Simulation summary

Crystal	Space group	System	Functional	Remark	Result
IGZO	-	recoiling O atom, layered, ordered Ga/Zn sites, lattice constants b < a < c, 1 Ga + 3 In neighbours, 182 atoms, T = 0 K, PKA direction [-0.93 1 -0.13], 51° from the nearest bond direction, impact parameter 0.7 Å on the O atom 3.3 Å along the path, single run with E_PKA = 20.6 eV	DFT-r2SCAN	not checked against measurements	excess energy of the relaxed damaged cell over the undamaged cell 5.91 eV
gallium phosphide	No. 216	recoiling Ga atom, 4-fold coordinated by P, 144 atoms in the cell, 0 K, knock-on direction ≈3° from [100] and 53° from an outward bond vector, P atom 4.2 Å ahead and 1.8 Å off that line, one run with recoil energy 18.8 eV	PBEsol on r2SCAN geometries	not checked against measurements	excess energy of the relaxed damaged cell over the undamaged cell 6.03 eV
antimony telluride	-	recoiling Sb atom, tetradymite structure, 6 bonded Te neighbours, 140-atom simulation cell, 0 K, lattice from r2SCAN+rVV10, PKA velocity along [-0.07 1 -0.93 -0.04], misaligned 44° from the nearest bond direction, straight-line closest approach 2.0 Å to the Sb atom 3.8 Å downstream, single MD trajectory after a 9.95 eV recoil	PBEsol on r2SCAN geometries	not checked against measurements	excess energy of the relaxed damaged cell over the undamaged cell 2.33 eV
molybdenum disulfide	-	recoiling Mo atom, 2H phase, S coordination 6, 150 atoms, 0 K, r2SCAN+rVV10 a and c, Miller-Bravais recoil direction [-0.32 1 -0.68 -0.47], 16° from the nearest bond, impact parameter 0.7 Å relative to the S atom 2.3 Å ahead, one trajectory, recoil energy 22.6 eV	DFT-r2SCAN	not checked against measurements	excess energy of the relaxed damaged cell over the undamaged cell 6.01 eV
GaSb	F-43m	recoiling Ga atom, bonded to 4 Sb, 144-atom cell at 0 K, kicked about 3° off [110], 38° from pointing at a bonded neighbour, on a line that passes 0.2 Å from the Ga atom 4.3 Å ahead, one trajectory after a recoil of 8.29 eV	HSE06 on r2SCAN geometries	not checked against measurements	excess energy of the relaxed damaged cell over the undamaged cell 4.65 eV
hafnium oxide	-	recoiling O atom, monoclinic baddeleyite, a < b < c, β = 99°, bonded to 3 Hf, 192-atom supercell at 0 K, recoil along [-0.48 0.21 1], 46° from pointing at a bonded neighbour, impact parameter 1.1 Å to the O atom 2.5 Å ahead	r2SCAN molecular dynamics	not checked against measurements	total formation energy of the relaxed defects left by a recoil of 88.7 eV 5.07 eV
GaInAs2	-	recoiling Ga atom, CuAu-ordered zinc-blende lattice, recoiling atom coordinated by 4 As, 144-atom supercell at 0 K, launched along [-0.61 -1 0.69] (12° from the nearest bonded neighbour), 0.5 Å impact parameter on the As atom 2.4 Å ahead, one trajectory, recoil energy 15.7 eV	PBEsol on r2SCAN geometries	not checked against measurements	excess energy of the relaxed damaged cell over the undamaged cell 4.79 eV
silicon nitride	-	recoiling Si atom, β-Si3N4-type, 4 N neighbours, 182-atom cell, 0 K, knock-on launched along four-index [-0.54 0.06 0.49 -1], 34° off the nearest bond, miss distance 0.3 Å to the Si atom 3.0 Å ahead, single run at 97.2 eV recoil energy	PBEsol on r2SCAN geometries	not checked against measurements	excess energy of the relaxed damaged cell over the undamaged cell 18.49 eV
aluminum antimonide	No. 216	recoiling Al atom, 144-atom simulation box at 0 K, individual trajectory at recoil energy 9.95 eV, 4 bonded Sb neighbours, impulse along [-1 1 0.2] at 43° to the direction towards one of them, Al atom 4.3 Å forward along the recoil axis and 0.6 Å off it	DFT-r2SCAN	not checked against measurements	excess energy of the relaxed damaged cell over the undamaged cell 4.64 eV
tungsten disulfide	-	recoiling W atom, 2H phase, S coordination 6, 150 atoms, 0 K, r2SCAN+rVV10 a and c, Miller-Bravais recoil direction [1 -0.71 -0.29 -0.73], 24° from the nearest bond, impact parameter 1.0 Å relative to the S atom 2.2 Å ahead, one trajectory, recoil energy 18.8 eV	RPBE on r2SCAN geometries	not checked against measurements	excess energy of the relaxed damaged cell over the undamaged cell 9.42 eV
boron nitride	-	recoiling B atom, hexagonal BN structure, atom with 3 N neighbours, 192 atoms at 0 K, lattice from r2SCAN+rVV10, recoil direction [0.82 0.18 -1 0.92] (69° from a bond), passing 0.7 Å from the B atom 4.3 Å along the path	r2SCAN molecular dynamics	not checked against measurements; run without spin, though a magnetic state lies lower	total formation energy of the relaxed defects left by a recoil of 35.7 eV 15.69 eV
tungsten diselenide	-	recoiling Se atom, 2H phase, one run with a 46.9 eV PKA bonded to 3 W atoms, 150-atom cell at 0 K, r2SCAN+rVV10 lattice constants, PKA launched ~3° off [000-1] and 128° from the vector to a bonded neighbour, aimed 0.2 Å wide of the W atom 4.9 Å in front	RPBE on r2SCAN geometries	not checked against measurements; run without spin, though a magnetic state lies lower	excess energy of the relaxed damaged cell over the undamaged cell 8.09 eV
AlAs	F-43m	recoiling Al atom, bonded to 4 As, 144-atom cell at 0 K, kicked about 3° off [110], 38° from pointing at a bonded neighbour, on a line that passes 0.2 Å from the Al atom 4.0 Å ahead	r2SCAN molecular dynamics	not checked against measurements	total formation energy of the relaxed defects left by a recoil of 11.9 eV 5.43 eV
gallium nitride	No. 186	recoiling N atom, B4 (wurtzite) structure, knock-on atom with 4 bonds to Ga, 192-atom box at 0 K, knock-on direction [-1 0.57 0.43 0.55], 33° from aiming at a first neighbour, Ga atom at forward distance 1.6 Å and lateral offset 1.1 Å, one simulation with 17.2 eV initial kinetic energy	DFT-r2SCAN	not checked against measurements	excess energy of the relaxed damaged cell over the undamaged cell 8.21 eV